methylated a-SiO<sub>2</sub> representing SiOCH, with surface densities of 2.8 nm⁻² for Si-CH<sub>3</sub> and 1.4 nm⁻² for OH, bis(ethylcyclopentadienyl)ruthenium adsorbed on a full inhibitor layer of octylphosphonic acid (bound by OctPO3H2 + OH* → PC8H18O3* + H2O; 0.7 per nm²), lateral cell area: 1.45 nm²
functional: r2SCAN+rVV10
remark: one patch of a glass that a learned potential made; the slab may have a lower form
shortest distance from the molecule's H to the surface's O: 2.28 Å
height of the precursor's Ru above the undisturbed layer's top heavy atom: -0.3 Å
net Bader charge of the adsorbed molecule: 0.00 e

a-WO<sub>3</sub> with 4.1 OH/nm² (W native oxide model), H2 adsorbed on a full inhibitor layer of (dimethylamino)trimethylsilane (bound by SiMe3(NMe2) + H* → SiC3H9* + C2H7N; 2.7 per nm²), lateral cell area: 1.46 nm²
functional: r2SCAN+rVV10
remark: one patch of a glass that a learned potential made
shortest distance from the molecule's H to the surface's O: 2.68 Å
net Bader charge of the adsorbed molecule: 0.00 e